Simulation summary

r2SCAN+rVV10 gives rhombohedral Cd2 Li2 S3 (R-3m) a density of 4.44 g/cm³, an energy above competing phases of 33 meV/atom and a cohesive energy of 3.23 eV/atom.
r2SCAN gives rhombohedral As2 Hf1 Mg1 (R-3m) a shear modulus of 50 GPa and a Young's modulus of 126 GPa.